Computed values

orthorhombic TlCrMo2O8 (Pnma) by r²SCAN+U => computed minimum direct band gap 2.88 eV
rhombohedral Ba2CuO2Br (R3m) by r²SCAN+rVV10 => computed bandgap energy 2.83 eV